{"compound": "CoIO₆Rb", "space_group": "P312", "system": "neutral H in an interstitial position (Hᵢ), periodic cell with 27 atoms", "method": "HSE06", "net spin magnetization integrated over the cell [Bohr magnetons]": 2, "largest single-site spin moment (m_max) [Bohr magnetons]": 0.973}
{"compound": "Au₃Cr", "space_group": "I4/mmm", "system": "neutral Cr self-interstitial (Crᵢ), periodic cell with 32 atoms", "method": "r2SCAN", "remark": "doubtful", "largest host-atom relaxation distance [Å]": 0.824}
{"compound": "AuBaGaZn₂", "space_group": "I4mm", "system": "neutral Ga self-interstitial (Gaᵢ), periodic cell with 25 atoms", "method": "r2SCAN", "density of states within about 0.4 eV of the Fermi energy [states/eV per atom]": 0.393}
{"compound": "YAl", "space_group": "Cmcm", "system": "(001) surface, 6.6 Å film", "method": "rev-vdW-DF2", "remark": "doubtful: it includes the strain energy of another functional's geometry", "surface energy [J m-2]": 1.3}
{"compound": "CoNi₃Pd", "space_group": "Cm", "method": "HSE06", "remark": "doubtful: it includes the strain energy of another functional's geometry", "E_form [eV/atom]": -0.1}
{"compound": "Co₂Ni₄Zr", "system": "film, in (101) orientation,, film thickness ~11 Å, plane indexed on the ordered lattice, Pt replacing the outermost Ni atoms", "method": "PBEsol+DMFT", "max. long-lived d moment (PM state) [Bohr magnetons]": 0.912, "maximum instantaneous local moment of a d shell [Bohr magnetons]": 1.660, "QP mass enhancement": 2.049}
{"compound": "AsMgPd₂", "system": "film, in (001) orientation,, film thickness ~8 Å, plane indexed on the ordered lattice, In replacing the outermost Mg atoms", "method": "v2-sregTM", "electron work function [eV]": 4.7}
{"compound": "Cu₁₅In₄", "space_group": "P4/mmm", "system": "Pt at the Cu position (Pt(Cu)) (site 2 of 6), 3.33% Pt-doped", "method": "r2SCAN", "density of states within about 0.4 eV of the Fermi energy [states/eV per atom]": 0.308}